| formula | symmetry | system | functional | Li-Cl bond distance at the defect in the 64-site cell with one k-point [Å] |
|---|---|---|---|---|
| zinc-blende ZnSe | F-43m | Cl on Se's site next to Li on Zn's site, charge 0, C3v symmetry | PBEsol at r2SCAN's lattice | 2.465 |